Simulation summary

a-SiO2 terminated by OH at an areal density of 4.1 nm⁻², band of the rock of CH2 bonded to C and Si (the higher in wavenumber of 2 such; one mode per cell) at the reacting site after the step O-H* + Si(nPr)(OMe)3 → O-Si(nPr)(OMe)2* + MeOH, 1.5 nm² cell / r2SCAN+rVV10 (remark: such values missed their lab check in r2SCAN+rVV10; one small patch, and a learned potential made the glass; the product may have lower forms) / harmonic frequency ω: 824 cm⁻¹
clean Si(001)-(2×1) surface, band of the Ge-H stretch of GeH bonded to three Si (one mode per cell) at the reacting site after the step AsH3(g) → AsH2* + H* (at neighbouring atoms of two dimers in one row (bare Si and bare Ge)), 2.4 nm² cell / DFT-PBEsol (remark: the product may have lower forms) / harmonic frequency ω: 2024 cm⁻¹
β-Si3N4(0001) (NH2: 6.0 nm⁻², NH: 6.0 nm⁻²), band of the scissor of NH2 bonded to Si (2 modes per cell) at the reacting site before the step N-H* + SiH3(NiPr2) → N-SiH3* + HNiPr2, 1.5 nm² cell / r2SCAN+rVV10 (remark: such values missed their lab check in r2SCAN+rVV10) / intensity-weighted centroid of the harmonic frequencies: 1528 cm⁻¹ / harmonic wavenumber with deuterium substituted for hydrogen: 1144 cm⁻¹